DFT results

formula & case & theory & remark & TS distance between the H and C atoms that become bonded [Å] & R(O-H) in the transition-state geometry, bond broken [Å] & length of the shortest of 5 scissile Mn–C bonds in the TS geometry [Å] & TS bond length r(Mn–C), longest of 5 bonds broken in the reaction [Å] & minimum possible magnitude of the imaginary frequency at the saddle point [cm⁻¹] \\
\hline
amorphous SiO$_2$ with 4.1 OH/nm² & reaction O-H* + O-Mn(C5H5)* → (O)2Mn* + CpH (later ligand exchange; following O-H* + MnCp2 → O-Mn(C5H5)* + CpH; the grafted Mn is bonded to one O and one OH of the surface), surface cell area 1.45 nm² & r2SCAN+rVV10 & one patch of a glass that a learned potential made & 1.37 & 1.29 & 2.34 & 2.92 & 1130 \\